Relaxed structures from a DFT study of F on O's site next to Nb on Zr's site in ZrO2 (P21/c)

They can include metastable forms and reference structures, such as a clean host or a free molecule. Learned potentials proposed many of the starting structures, and made any amorphous part.

A periodic cell (FNbO95Zr47, charge +2), relaxed in HSE06:
144
Lattice="-4.2653 -10.3944 -5.2491 4.2653 -10.3944 5.2491 -11.1837 5.1972 5.2491" pbc="T T T"
Zr -3.359 -10.164 -3.716
O -4.941 -9.078 -2.754
O -4.501 -11.764 -2.517
O -4.485 -6.537 -2.504
O -7.737 -9.535 -1.88
O -2.653 -14.711 -1.836
O -2.62 -9.504 -1.839
O -2.617 -4.253 -1.832
Zr -6.032 -10.608 -1.511
Zr -6.07 -5.45 -1.529
Zr -3.792 -13.209 -1.063
Zr -8.956 -8.034 -1.106
Zr -3.809 -8.01 -1.094
O -2.1 -17.304 -0.795
O -7.239 -12.092 -0.808
O -2.106 -12.092 -0.78
O -12.446 -6.863 -0.768
O -7.254 -6.924 -0.793
O -2.111 -6.885 -0.785
O -0.193 -19.52 -0.129
O -5.369 -14.342 -0.134
O -0.239 -14.321 -0.121
O -10.538 -9.125 -0.128
O -5.376 -9.142 -0.124
O -0.234 -9.113 -0.123
O -5.329 -3.951 -0.105
O -10.526 -3.93 -0.119
O -0.304 -3.864 -0.095
O -4.913 -11.659 0.12
O -10.08 -6.471 0.115
O -4.93 -6.469 0.127
O 0.04 -1.303 0.163
O -3.048 -13.89 0.802
O -8.191 -8.716 0.765
O -3.048 -8.679 0.794
O -13.34 -3.493 0.797
O -8.189 -3.502 0.786
O -2.926 -3.424 0.782
Zr -1.342 -17.973 1.096
Zr -6.489 -12.77 1.098
Zr -1.343 -12.768 1.093
Zr -11.645 -7.574 1.097
Zr -6.498 -7.58 1.103
Zr -1.341 -7.572 1.093
Zr -11.632 -2.372 1.109
Zr -6.506 -2.373 1.112
Nb -1.316 -2.423 1.189
Zr -4.257 -15.381 1.531
Zr 0.897 -15.372 1.519
Zr -9.401 -10.175 1.526
Zr -4.245 -10.171 1.532
Zr 0.897 -10.172 1.518
Zr -9.401 -4.981 1.522
Zr -4.246 -4.994 1.548
Zr 0.909 -4.986 1.518
Zr -4.26 0.213 1.504
O -2.472 -0.994 1.74
O -2.554 -16.51 1.838
O -7.699 -11.305 1.842
O -2.532 -11.277 1.834
O -12.873 -6.11 1.846
O -7.697 -6.105 1.841
O -2.54 -6.074 1.832
O -7.695 -0.893 1.839
O -5.818 -14.257 2.501
O -0.697 -14.268 2.514
O -10.983 -9.063 2.502
O -0.654 -9.053 2.508
O -5.818 -9.049 2.509
O -10.972 -3.865 2.505
O -5.813 -3.857 2.501
O -0.722 -3.783 2.457
O -5.806 1.322 2.496
O -0.209 -11.75 2.749
O -10.526 -11.733 2.74
O -5.358 -11.723 2.744
O -10.526 -6.53 2.739
O -5.346 -6.509 2.742
O -0.226 -6.504 2.748
O -10.523 -1.327 2.747
O -5.354 -1.328 2.735
O -5.371 -16.934 2.751
O -8.638 -14.675 3.4
O -3.491 -14.709 3.419
O -8.638 -9.486 3.402
O -3.489 -9.495 3.419
O 1.664 -9.521 3.426
O -8.639 -4.291 3.407
O -3.482 -4.288 3.396
O -8.644 0.911 3.416
Zr -6.935 -15.807 3.729
Zr -12.088 -10.609 3.722
Zr -6.928 -10.607 3.72
Zr -1.793 -10.609 3.721
Zr -12.081 -5.41 3.721
Zr -6.939 -5.409 3.726
Zr -1.807 -5.438 3.745
Zr -12.102 -0.206 3.722
Zr -6.933 -0.216 3.723
Zr 0.349 -13.256 4.115
Zr -4.69 -13.213 4.149
Zr -9.843 -8.013 4.146
Zr -9.844 -2.815 4.143
Zr -4.692 -2.809 4.147
Zr -9.845 2.374 4.148
Zr -9.812 -13.184 4.156
Zr -4.703 -8.015 4.157
Zr 0.454 -8.009 4.155
F 2.123 -12.082 4.412
O -8.134 -12.073 4.482
O -2.962 -12.111 4.457
O -8.144 -6.885 4.472
O -2.992 -6.894 4.468
O -8.141 -1.693 4.461
O -6.269 -9.127 5.135
O -1.109 -9.146 5.137
O -6.26 -3.926 5.13
O -10.96 -11.65 5.368
O -5.796 -11.658 5.371
O -0.626 -11.683 5.364
O -5.809 -6.462 5.375
O -0.656 -6.484 5.377
O -10.959 -6.449 5.368
O -5.804 -1.261 5.36
O -10.962 -1.231 5.361
O -9.087 -8.694 6.033
O -3.935 -8.695 6.037
O 1.236 -8.729 6.022
O -9.083 -3.496 6.041
O -3.919 -3.502 6.019
O -9.108 1.706 6.03
Zr -7.383 -7.575 6.347
Zr -7.377 -2.369 6.329
Zr -2.229 -7.585 6.359
Zr -5.142 -10.172 6.775
Zr -5.11 -4.977 6.762
O -8.589 -11.283 7.102
O -8.586 -6.106 7.117
O -3.428 -6.099 7.09
O -8.585 -0.884 7.074
O -6.712 -9.052 7.767
O -6.717 -3.87 7.753
O -6.246 -6.514 8.02
Zr -7.757 -5.301 8.908

A periodic cell (FNbO95Zr47, charge +1, net moment 1 μB), relaxed in HSE06:
144
Lattice="-4.2653 -10.3944 -5.2491 4.2653 -10.3944 5.2491 -11.1837 5.1972 5.2491" pbc="T T T"
Zr -3.37 -10.17 -3.736
O -4.937 -9.067 -2.76
O -4.471 -11.741 -2.517
O -4.482 -6.536 -2.506
O -2.612 -14.709 -1.829
O -7.753 -9.506 -1.847
O -2.612 -9.495 -1.845
O -2.61 -4.252 -1.842
Zr -6.046 -10.611 -1.534
Zr -6.075 -5.45 -1.534
Zr -3.801 -13.217 -1.087
Zr -8.967 -8.025 -1.101
Zr -3.806 -8.013 -1.099
O -2.086 -17.318 -0.809
O -7.244 -12.093 -0.798
O -2.099 -12.097 -0.789
O -12.423 -6.88 -0.784
O -7.261 -6.914 -0.788
O -2.106 -6.885 -0.781
O -0.199 -19.524 -0.14
O -5.375 -14.339 -0.119
O -0.227 -14.322 -0.119
O -10.541 -9.125 -0.12
O -5.373 -9.133 -0.128
O -0.229 -9.125 -0.119
O -5.4 -3.952 -0.127
O -10.533 -3.928 -0.119
O -0.259 -3.907 -0.119
O -4.915 -11.661 0.115
O -10.079 -6.463 0.119
O -4.927 -6.466 0.122
O -3.049 -13.891 0.793
O -8.197 -8.703 0.779
O -3.038 -8.693 0.787
O -13.346 -3.485 0.794
O -8.2 -3.499 0.787
O -3.047 -3.477 0.751
Zr -1.34 -17.974 1.092
Zr -6.488 -12.769 1.097
Zr -1.348 -12.772 1.091
Zr -11.649 -7.573 1.098
Zr -6.493 -7.58 1.101
Zr -1.334 -7.579 1.099
Zr -11.634 -2.371 1.108
Zr -6.509 -2.374 1.112
Zr -1.322 -2.415 1.153
Zr -4.259 -15.377 1.525
Zr 0.902 -15.368 1.522
Zr -9.398 -10.173 1.525
Zr -4.246 -10.174 1.521
Zr 0.906 -10.192 1.53
Zr -9.403 -4.979 1.526
Zr -4.241 -4.982 1.53
Zr 0.908 -4.983 1.526
Zr -4.248 0.209 1.524
O -2.55 -16.502 1.827
O -7.695 -11.296 1.841
O -2.535 -11.283 1.832
O -12.86 -6.092 1.83
O -7.702 -6.106 1.845
O -2.538 -6.092 1.836
O -7.704 -0.896 1.843
O -2.536 -0.914 1.807
O -5.823 -14.255 2.503
O -0.697 -14.274 2.508
O -10.974 -9.063 2.504
O -5.815 -9.057 2.502
O -0.625 -9.072 2.513
O -10.971 -3.861 2.507
O -5.815 -3.861 2.5
O -0.673 -3.86 2.509
O -5.822 1.329 2.505
O -5.367 -16.929 2.745
O -10.511 -11.738 2.737
O -5.358 -11.724 2.744
O -10.526 -6.529 2.744
O -5.36 -6.526 2.744
O -0.212 -6.538 2.748
O -5.369 -1.33 2.743
O -0.216 -11.755 2.751
O -10.522 -1.327 2.752
O -8.637 -14.678 3.4
O -3.499 -14.706 3.411
O 1.704 -9.568 3.45
O -8.633 -9.482 3.407
O -3.483 -9.493 3.41
O -8.637 -4.289 3.408
O -3.479 -4.292 3.4
O -8.651 0.907 3.42
Zr -6.935 -15.807 3.725
Zr -12.077 -10.612 3.721
Zr -6.926 -10.605 3.721
Zr -1.79 -10.616 3.725
Zr -12.089 -5.409 3.72
Zr -6.934 -5.411 3.722
Zr -1.783 -5.43 3.73
Zr -12.094 -0.211 3.727
Zr -6.94 -0.212 3.725
Zr 0.339 -13.272 4.133
Zr -4.695 -13.214 4.148
Zr -4.691 -8.013 4.15
Zr -4.688 -2.812 4.145
Zr -9.858 2.395 4.142
Zr -9.815 -13.189 4.156
Zr -9.84 -8.011 4.151
Zr 0.47 -8.025 4.159
Zr -9.846 -2.819 4.151
F 2.087 -12.06 4.439
O -8.131 -12.075 4.476
O -2.981 -12.102 4.46
O -8.153 -6.866 4.491
O -2.986 -6.898 4.463
O -8.143 -1.698 4.469
O -6.265 -9.121 5.13
O -1.109 -9.144 5.13
O -6.259 -3.928 5.133
O -11.072 3.965 5.304
O -10.953 -11.651 5.367
O -5.8 -11.654 5.374
O -0.652 -11.681 5.367
O -10.953 -6.455 5.377
O -5.803 -6.461 5.364
O -0.644 -6.482 5.365
O -10.956 -1.253 5.371
O -5.806 -1.259 5.363
O -9.078 -8.691 6.033
O -3.931 -8.694 6.038
O 1.22 -8.697 6.035
O -9.075 -3.513 6.049
O -3.925 -3.491 6.026
O -9.114 1.726 6.042
Zr -2.221 -7.586 6.349
Zr -7.376 -2.371 6.335
Zr -7.372 -7.572 6.35
Zr -5.139 -10.167 6.778
Zr -5.11 -4.983 6.759
O -8.584 -11.283 7.097
O -3.419 -6.092 7.078
O -8.572 -0.887 7.075
O -8.576 -6.118 7.168
O -6.71 -9.044 7.758
O -6.723 -3.879 7.772
O -6.219 -6.5 7.985
Nb -7.735 -5.302 8.896

A periodic cell (FNbO95Zr47, net moment 2 μB), relaxed in HSE06:
144
Lattice="-4.2653 -10.3944 -5.2491 4.2653 -10.3944 5.2491 -11.1837 5.1972 5.2491" pbc="T T T"
Zr -3.382 -10.169 -3.74
O -4.943 -9.07 -2.732
O -4.479 -11.739 -2.498
O -4.481 -6.539 -2.506
O -2.607 -14.692 -1.836
O -7.759 -9.509 -1.839
O -2.607 -9.488 -1.848
O -2.611 -4.257 -1.84
Zr -6.048 -10.609 -1.525
Zr -6.076 -5.451 -1.537
Zr -3.8 -13.215 -1.083
Zr -8.969 -8.024 -1.098
Zr -3.809 -8.016 -1.096
O -2.099 -17.281 -0.784
O -7.246 -12.094 -0.798
O -2.104 -12.085 -0.781
O -12.412 -6.885 -0.787
O -7.258 -6.918 -0.789
O -2.11 -6.885 -0.781
O -0.224 -19.465 -0.075
O -5.374 -14.33 -0.123
O -0.233 -14.313 -0.118
O -10.539 -9.129 -0.12
O -5.379 -9.133 -0.116
O -0.227 -9.119 -0.123
O -10.523 -3.932 -0.122
O -5.398 -3.949 -0.129
O -0.26 -3.913 -0.117
O -4.92 -11.657 0.124
O -10.074 -6.465 0.123
O -4.926 -6.464 0.119
O -3.046 -13.888 0.794
O -8.2 -8.699 0.786
O -3.045 -8.694 0.789
O -13.323 -3.521 0.778
O -8.199 -3.492 0.791
O -3.047 -3.479 0.755
Zr -1.329 -17.98 1.092
Zr -6.494 -12.773 1.098
Zr -1.341 -12.764 1.093
Zr -11.653 -7.57 1.098
Zr -6.493 -7.58 1.102
Zr -1.335 -7.58 1.098
Zr -11.644 -2.376 1.098
Zr -6.506 -2.369 1.111
Zr -1.312 -2.411 1.159
Zr -4.255 -15.376 1.526
Zr 0.902 -15.366 1.518
Zr -9.404 -10.173 1.531
Zr -4.252 -10.175 1.53
Zr 0.922 -10.174 1.543
Zr -9.403 -4.978 1.524
Zr -4.239 -4.981 1.526
Zr 0.912 -4.982 1.524
Zr -4.244 0.216 1.523
O -2.553 -16.492 1.838
O -7.696 -11.293 1.839
O -2.541 -11.287 1.837
O -12.86 -6.099 1.839
O -7.696 -6.098 1.833
O -2.538 -6.091 1.835
O -7.703 -0.89 1.836
O -2.534 -0.911 1.812
O -5.815 -14.251 2.501
O -0.694 -14.271 2.508
O -10.973 -9.052 2.505
O -5.82 -9.056 2.507
O -0.667 -9.072 2.501
O -10.969 -3.86 2.503
O -5.811 -3.861 2.493
O -0.67 -3.861 2.51
O -5.822 1.332 2.504
O -10.513 -11.718 2.747
O -10.521 -6.522 2.746
O -5.358 -6.527 2.735
O -0.214 -6.535 2.746
O -10.522 -1.328 2.749
O -5.372 -1.329 2.744
O -5.358 -16.93 2.75
O -0.213 -11.752 2.755
O -5.364 -11.724 2.75
O -8.614 -14.678 3.39
O -3.497 -14.702 3.42
O -8.637 -9.485 3.409
O -3.49 -9.5 3.416
O 1.674 -9.481 3.41
O -8.635 -4.291 3.403
O -3.478 -4.294 3.399
O -8.653 0.909 3.415
Zr -6.934 -15.808 3.719
Zr -12.077 -10.611 3.729
Zr -6.94 -10.616 3.728
Zr -1.786 -10.608 3.723
Zr -12.086 -5.406 3.72
Zr -6.93 -5.413 3.717
Zr -1.782 -5.431 3.732
Zr -12.091 -0.213 3.727
Zr -6.944 -0.209 3.724
Zr 0.346 -13.271 4.135
Zr -4.693 -13.211 4.15
Zr 0.477 -8.029 4.149
Zr -9.841 -2.818 4.147
Zr -4.688 -2.815 4.145
Zr -9.866 2.408 4.139
Zr -9.848 -13.23 4.153
Zr -9.841 -8.006 4.152
Zr -4.697 -8.013 4.15
O -8.144 -12.085 4.473
O -2.978 -12.1 4.46
F 2.096 -12.083 4.458
O -8.143 -6.881 4.468
O -2.985 -6.905 4.453
O -8.141 -1.692 4.46
O -6.264 -9.129 5.131
O -1.111 -9.142 5.13
O -6.257 -3.928 5.117
O -5.801 -6.458 5.341
O -5.806 -11.657 5.374
O -0.648 -11.677 5.368
O -10.948 -11.636 5.369
O -10.954 -6.452 5.376
O -0.66 -6.463 5.373
O -10.955 -1.254 5.369
O -5.803 -1.26 5.366
O -11.014 3.923 5.358
O -9.078 -8.7 6.028
O -3.936 -8.689 6.038
O 1.212 -8.687 6.046
O -9.066 -3.508 6.027
O -3.921 -3.493 6.018
O -9.098 1.708 6.034
Zr -2.222 -7.579 6.348
Zr -7.366 -2.371 6.342
Zr -7.368 -7.566 6.351
Zr -5.144 -10.164 6.78
Zr -5.124 -4.983 6.767
O -8.591 -11.295 7.099
O -8.576 -6.125 7.119
O -3.4 -6.08 7.067
O -8.577 -0.896 7.084
O -6.683 -3.834 7.737
O -6.724 -9.058 7.76
O -6.153 -6.539 7.934
Nb -7.724 -5.342 8.897

A periodic cell (FNbO95Zr47, charge +2), relaxed in DD-r2SCAN (20.6% exact exchange):
144
Lattice="-4.2734 -10.3983 -5.2344 4.2734 -10.3983 5.2344 -11.1317 5.1992 5.2344" pbc="T T T"
Zr -3.366 -10.173 -3.706
O -4.945 -9.079 -2.741
O -4.492 -11.772 -2.519
O -4.473 -6.541 -2.502
O -7.736 -9.559 -1.855
O -2.669 -14.742 -1.809
O -2.639 -9.534 -1.811
O -2.63 -4.276 -1.808
Zr -6.019 -10.607 -1.507
Zr -6.057 -5.446 -1.523
Zr -3.787 -13.209 -1.061
Zr -8.936 -8.031 -1.103
Zr -3.803 -8.008 -1.091
O -2.078 -17.337 -0.816
O -7.204 -12.12 -0.825
O -2.084 -12.123 -0.8
O -7.217 -6.951 -0.812
O -12.395 -6.891 -0.786
O -2.09 -6.912 -0.804
O -0.201 -19.53 -0.121
O -5.361 -14.349 -0.127
O -0.246 -14.329 -0.113
O -10.516 -9.131 -0.12
O -5.368 -9.147 -0.116
O -0.241 -9.119 -0.116
O -5.322 -3.952 -0.097
O -10.503 -3.933 -0.112
O -0.315 -3.865 -0.087
O -4.89 -11.661 0.113
O -10.042 -6.471 0.109
O -4.907 -6.467 0.121
O 0.051 -1.304 0.155
O -3.055 -13.87 0.821
O -8.181 -8.696 0.784
O -3.054 -8.658 0.814
O -13.317 -3.47 0.816
O -8.18 -3.479 0.806
O -2.928 -3.408 0.798
Zr -1.331 -17.985 1.093
Zr -6.464 -12.781 1.096
Zr -1.334 -12.779 1.091
Zr -11.606 -7.582 1.095
Zr -6.472 -7.588 1.1
Zr -1.331 -7.58 1.092
Zr -11.593 -2.378 1.106
Zr -6.481 -2.379 1.11
Nb -1.306 -2.428 1.184
Zr -4.24 -15.393 1.527
Zr 0.899 -15.383 1.515
Zr -9.369 -10.184 1.523
Zr -4.228 -10.18 1.528
Zr 0.899 -10.183 1.515
Zr -9.369 -4.989 1.519
Zr -4.227 -5.001 1.544
Zr 0.912 -4.993 1.516
Zr -4.241 0.207 1.502
O -2.445 -0.974 1.715
O -2.52 -16.49 1.812
O -7.652 -11.285 1.817
O -2.498 -11.256 1.807
O -12.811 -6.087 1.82
O -7.65 -6.083 1.815
O -2.506 -6.052 1.806
O -7.648 -0.869 1.813
O -5.798 -14.26 2.501
O -0.692 -14.272 2.514
O -10.949 -9.064 2.502
O -5.798 -9.051 2.508
O -0.649 -9.055 2.508
O -10.939 -3.864 2.505
O -5.793 -3.857 2.5
O -0.718 -3.784 2.46
O -5.787 1.324 2.497
O -5.336 -16.943 2.737
O -0.189 -11.757 2.735
O -10.477 -11.739 2.727
O -5.324 -11.73 2.731
O -10.477 -6.534 2.726
O -5.312 -6.515 2.73
O -0.206 -6.511 2.735
O -10.474 -1.33 2.734
O -5.321 -1.331 2.723
O -8.617 -14.705 3.413
O -3.485 -14.739 3.431
O 1.652 -9.557 3.445
O -8.616 -9.514 3.413
O -3.483 -9.524 3.432
O -8.619 -4.317 3.42
O -3.475 -4.313 3.407
O -8.625 0.886 3.43
Zr -6.898 -15.808 3.719
Zr -12.038 -10.608 3.712
Zr -6.892 -10.606 3.711
Zr -1.771 -10.608 3.711
Zr -12.031 -5.407 3.712
Zr -6.902 -5.406 3.716
Zr -1.783 -5.435 3.734
Zr -12.051 -0.202 3.712
Zr -6.898 -0.211 3.714
Zr 0.363 -13.256 4.105
Zr -9.77 -13.185 4.144
Zr -4.661 -13.213 4.138
Zr -9.8 -8.011 4.135
Zr -4.673 -8.013 4.146
Zr 0.469 -8.008 4.144
Zr -9.801 -2.811 4.133
Zr -4.663 -2.805 4.136
Zr -9.803 2.382 4.138
O -8.076 -12.102 4.449
O -2.917 -12.142 4.424
F 2.157 -12.119 4.381
O -8.086 -6.911 4.439
O -2.947 -6.922 4.434
O -8.082 -1.72 4.429
O -1.093 -9.151 5.13
O -6.238 -9.133 5.127
O -6.23 -3.93 5.123
O -10.9 -11.653 5.347
O -0.595 -11.684 5.344
O -10.9 -6.45 5.348
O -5.759 -1.259 5.341
O -10.902 -1.228 5.34
O -5.751 -11.66 5.351
O -5.763 -6.462 5.355
O -0.624 -6.484 5.356
O -9.055 -8.675 6.036
O -3.917 -8.673 6.043
O 1.239 -8.707 6.027
O -9.052 -3.473 6.049
O -3.902 -3.479 6.025
O -9.079 1.733 6.036
Zr -7.335 -7.584 6.33
Zr -2.196 -7.593 6.342
Zr -7.33 -2.375 6.314
Zr -5.071 -4.984 6.745
Zr -5.102 -10.181 6.757
O -3.372 -6.076 7.049
O -8.514 -0.859 7.034
O -8.52 -11.265 7.063
O -8.519 -6.088 7.08
O -6.674 -3.868 7.739
O -6.67 -9.053 7.752
O -6.192 -6.518 7.993
Zr -7.704 -5.304 8.891

A periodic cell (FNbO95Zr47, charge +1, net moment 1 μB), relaxed in DD-r2SCAN (20.6% exact exchange):
144
Lattice="-4.2734 -10.3983 -5.2344 4.2734 -10.3983 5.2344 -11.1317 5.1992 5.2344" pbc="T T T"
Zr -3.376 -10.178 -3.725
O -4.94 -9.067 -2.745
O -4.46 -11.746 -2.515
O -4.469 -6.539 -2.505
O -2.629 -14.739 -1.802
O -7.754 -9.533 -1.821
O -2.628 -9.522 -1.819
O -2.621 -4.271 -1.82
Zr -6.033 -10.609 -1.528
Zr -6.062 -5.446 -1.529
Zr -3.796 -13.216 -1.084
Zr -8.946 -8.022 -1.098
Zr -3.8 -8.01 -1.096
O -2.064 -17.35 -0.828
O -7.208 -12.122 -0.816
O -2.077 -12.126 -0.808
O -12.371 -6.907 -0.802
O -7.224 -6.941 -0.808
O -2.086 -6.909 -0.798
O -0.205 -19.532 -0.132
O -5.367 -14.346 -0.112
O -0.235 -14.329 -0.112
O -10.518 -9.13 -0.113
O -5.365 -9.138 -0.12
O -0.235 -9.13 -0.112
O -5.391 -3.954 -0.12
O -10.509 -3.932 -0.113
O -0.266 -3.91 -0.114
O -4.892 -11.662 0.109
O -10.041 -6.463 0.113
O -4.904 -6.465 0.116
O -3.055 -13.87 0.812
O -8.187 -8.681 0.797
O -3.043 -8.671 0.807
O -13.321 -3.462 0.813
O -8.191 -3.476 0.806
O -3.049 -3.459 0.766
Zr -1.328 -17.986 1.089
Zr -6.463 -12.778 1.095
Zr -1.338 -12.782 1.089
Zr -11.61 -7.581 1.096
Zr -6.468 -7.587 1.098
Zr -1.324 -7.586 1.097
Zr -11.595 -2.377 1.105
Zr -6.484 -2.38 1.11
Zr -1.314 -2.419 1.15
Zr -4.241 -15.388 1.521
Zr 0.905 -15.378 1.517
Zr -9.366 -10.181 1.521
Zr -4.229 -10.182 1.517
Zr 0.907 -10.202 1.526
Zr -9.371 -4.986 1.522
Zr -4.224 -4.989 1.527
Zr 0.91 -4.989 1.522
Zr -4.23 0.205 1.52
O -2.516 -16.483 1.8
O -7.647 -11.275 1.815
O -2.501 -11.262 1.806
O -12.797 -6.069 1.804
O -7.654 -6.083 1.818
O -2.505 -6.07 1.811
O -7.656 -0.871 1.817
O -2.505 -0.891 1.783
O -5.803 -14.257 2.503
O -0.691 -14.277 2.507
O -10.94 -9.063 2.503
O -5.795 -9.058 2.501
O -0.62 -9.074 2.513
O -10.937 -3.859 2.506
O -5.795 -3.86 2.499
O -0.668 -3.859 2.509
O -5.802 1.332 2.504
O -5.333 -16.937 2.731
O -0.196 -11.761 2.738
O -10.462 -11.742 2.724
O -5.324 -11.73 2.73
O -10.477 -6.533 2.731
O -5.326 -6.53 2.731
O -0.192 -6.542 2.734
O -10.472 -1.33 2.739
O -5.335 -1.333 2.731
O -8.616 -14.708 3.413
O -3.492 -14.735 3.422
O -8.611 -9.508 3.417
O -3.477 -9.521 3.423
O -8.615 -4.313 3.419
O -3.472 -4.316 3.412
O -8.63 0.883 3.433
O 1.697 -9.595 3.461
Zr -6.898 -15.807 3.715
Zr -12.027 -10.61 3.711
Zr -6.889 -10.604 3.711
Zr -1.768 -10.614 3.715
Zr -12.038 -5.406 3.71
Zr -6.897 -5.407 3.711
Zr -1.761 -5.426 3.72
Zr -12.042 -0.206 3.716
Zr -6.904 -0.207 3.716
Zr 0.353 -13.271 4.123
Zr -9.773 -13.189 4.144
Zr -4.666 -13.213 4.137
Zr -9.797 -8.009 4.139
Zr -4.663 -8.011 4.138
Zr 0.484 -8.022 4.147
Zr -9.802 -2.815 4.14
Zr -4.659 -2.807 4.134
Zr -9.813 2.401 4.131
O -8.072 -12.103 4.443
O -2.936 -12.132 4.426
F 2.116 -12.088 4.411
O -2.941 -6.925 4.43
O -8.084 -1.723 4.437
O -8.096 -6.89 4.459
O -6.233 -9.127 5.122
O -1.092 -9.148 5.122
O -6.229 -3.932 5.125
O -10.894 -11.652 5.346
O -0.621 -11.681 5.347
O -5.759 -6.461 5.345
O -0.613 -6.481 5.344
O -5.761 -1.257 5.343
O -11.012 3.966 5.285
O -5.754 -11.656 5.352
O -10.893 -6.455 5.356
O -10.896 -1.251 5.35
O -9.044 -8.674 6.033
O -3.914 -8.672 6.043
O 1.224 -8.676 6.039
O -3.909 -3.467 6.032
O -9.084 1.754 6.048
O -9.041 -3.492 6.054
Zr -7.325 -7.58 6.333
Zr -2.189 -7.593 6.332
Zr -7.328 -2.376 6.319
Zr -5.071 -4.988 6.741
Zr -5.099 -10.177 6.759
O -3.364 -6.069 7.038
O -8.502 -0.862 7.034
O -8.515 -11.265 7.058
O -8.514 -6.105 7.133
O -6.667 -9.045 7.742
O -6.68 -3.874 7.757
O -6.168 -6.506 7.96
Nb -7.683 -5.304 8.877

A periodic cell (FNbO95Zr47, net moment 2 μB), relaxed in DD-r2SCAN (20.6% exact exchange):
144
Lattice="-4.2734 -10.3983 -5.2344 4.2734 -10.3983 5.2344 -11.1317 5.1992 5.2344" pbc="T T T"
Zr -3.387 -10.179 -3.73
O -4.945 -9.071 -2.719
O -4.467 -11.745 -2.496
O -4.468 -6.543 -2.505
O -2.623 -14.723 -1.81
O -7.76 -9.538 -1.813
O -2.623 -9.516 -1.822
O -2.621 -4.276 -1.819
Zr -6.034 -10.609 -1.52
Zr -6.061 -5.448 -1.532
Zr -3.793 -13.215 -1.08
Zr -8.947 -8.023 -1.095
Zr -3.802 -8.015 -1.094
O -2.078 -17.312 -0.802
O -7.208 -12.124 -0.816
O -2.082 -12.115 -0.799
O -12.36 -6.913 -0.805
O -7.22 -6.947 -0.809
O -2.09 -6.91 -0.798
O -0.223 -19.478 -0.072
O -5.365 -14.338 -0.116
O -0.239 -14.322 -0.111
O -10.514 -9.135 -0.113
O -5.37 -9.139 -0.11
O -0.232 -9.126 -0.116
O -5.389 -3.952 -0.122
O -10.499 -3.936 -0.116
O -0.265 -3.918 -0.112
O -4.896 -11.66 0.118
O -10.036 -6.466 0.116
O -4.903 -6.464 0.113
O -3.051 -13.87 0.813
O -8.189 -8.678 0.803
O -3.05 -8.673 0.808
O -13.296 -3.498 0.797
O -8.189 -3.469 0.81
O -3.048 -3.463 0.77
Zr -1.319 -17.993 1.088
Zr -6.467 -12.784 1.095
Zr -1.331 -12.775 1.09
Zr -11.613 -7.579 1.096
Zr -6.467 -7.589 1.098
Zr -1.325 -7.588 1.096
Zr -11.602 -2.382 1.095
Zr -6.481 -2.376 1.108
Zr -1.303 -2.415 1.156
Zr -4.237 -15.388 1.522
Zr 0.906 -15.378 1.513
Zr -9.371 -10.182 1.526
Zr -4.233 -10.184 1.525
Zr 0.923 -10.184 1.54
Zr -9.37 -4.986 1.519
Zr -4.221 -4.989 1.522
Zr 0.915 -4.99 1.52
Zr -4.226 0.21 1.519
O -2.518 -16.474 1.812
O -7.648 -11.274 1.813
O -2.508 -11.268 1.811
O -12.798 -6.078 1.813
O -7.647 -6.076 1.806
O -2.505 -6.071 1.811
O -7.653 -0.866 1.81
O -2.504 -0.89 1.788
O -5.794 -14.255 2.501
O -0.688 -14.275 2.507
O -10.939 -9.054 2.505
O -5.799 -9.058 2.505
O -0.665 -9.073 2.5
O -10.933 -3.86 2.503
O -5.791 -3.861 2.493
O -0.664 -3.861 2.51
O -5.801 1.334 2.504
O -5.323 -16.939 2.736
O -0.194 -11.759 2.742
O -10.464 -11.723 2.734
O -5.329 -11.731 2.736
O -10.471 -6.527 2.732
O -5.323 -6.533 2.722
O -0.193 -6.54 2.732
O -10.471 -1.331 2.736
O -5.337 -1.333 2.731
O -8.591 -14.707 3.403
O -3.491 -14.734 3.432
O -8.614 -9.512 3.417
O -3.484 -9.529 3.429
O 1.66 -9.508 3.419
O -8.612 -4.317 3.414
O -3.471 -4.319 3.41
O -8.63 0.884 3.426
Zr -6.896 -15.809 3.709
Zr -12.025 -10.611 3.718
Zr -6.902 -10.614 3.716
Zr -1.764 -10.608 3.714
Zr -12.035 -5.404 3.71
Zr -6.893 -5.41 3.706
Zr -1.759 -5.428 3.722
Zr -12.038 -0.209 3.716
Zr -6.906 -0.206 3.714
Zr 0.36 -13.272 4.125
Zr -9.802 -13.228 4.14
Zr -4.664 -13.211 4.138
Zr -9.797 -8.006 4.14
Zr -4.667 -8.012 4.138
Zr 0.49 -8.027 4.138
Zr -9.796 -2.816 4.136
Zr -4.659 -2.811 4.134
Zr -9.819 2.41 4.127
O -8.084 -12.111 4.441
O -2.932 -12.132 4.426
F 2.123 -12.113 4.43
O -8.084 -6.907 4.435
O -2.94 -6.932 4.42
O -8.08 -1.719 4.426
O -6.231 -9.136 5.121
O -1.094 -9.147 5.122
O -6.225 -3.933 5.109
O -0.617 -11.679 5.348
O -10.888 -11.641 5.348
O -5.755 -6.458 5.322
O -10.894 -1.254 5.348
O -5.757 -1.26 5.346
O -10.953 3.922 5.34
O -5.758 -11.66 5.353
O -10.894 -6.454 5.354
O -0.629 -6.463 5.352
O -9.041 -8.686 6.026
O -3.917 -8.668 6.043
O 1.217 -8.668 6.05
O -9.031 -3.49 6.03
O -3.903 -3.47 6.023
O -9.064 1.731 6.039
Zr -7.319 -7.576 6.332
Zr -2.189 -7.588 6.331
Zr -7.317 -2.379 6.326
Zr -5.084 -4.99 6.749
Zr -5.103 -10.175 6.76
O -3.345 -6.059 7.028
O -8.507 -0.874 7.044
O -8.521 -11.278 7.061
O -8.516 -6.117 7.083
O -6.679 -9.061 7.743
O -6.635 -3.832 7.721
O -6.1 -6.547 7.909
Nb -7.674 -5.349 8.876
